Calculated properties

InGa₅Sb₆ (P1)
functional: vdW-DF-cx
calculated energy gap between occupied and unoccupied states: 0.000 eV